{"formula": "α-cristobalite SiO2(101) surface with a single-silanol density of 4.9 nm⁻²", "case": "reaction O-Zr(NMe2)3* + NH3 → O-Zr(NH2)(NMe2)2* + HNMe2 (co-reactant's ligand exchange; following O-H* + Zr(NMe2)4 → O-Zr(NMe2)3* + HNMe2; the grafted Zr is bonded to one O and one OH of the surface), 1.63 nm² supercell", "xc": "transition-state theory on rev-vdW-DF2//r²SCAN+rVV10", "remark": "r2SCAN+rVV10 missed its lab check on barriers; a barrierless path may exist; a lower path may exist", "log10 k_ads→TS (k in s⁻¹) at 300 °C": 3.5, "log10 k_ads→TS (k in s⁻¹) at 400 °C": 4.8}
{"formula": "an adlayer of CN on Ni-terminated δ-Ni2Si(100) (axes b < a < c)", "case": "1.05 nm² cell", "xc": "rev-vdW-DF2", "remark": "the surface itself rearranges; at best metastable in rev-vdW-DF2", "work function at a coverage of 9.6 per nm² [eV]": 7.93, "Δq_Bader per adsorbate (mean, negative for electron gain) at 9.6 nm⁻² [e]": -0.68}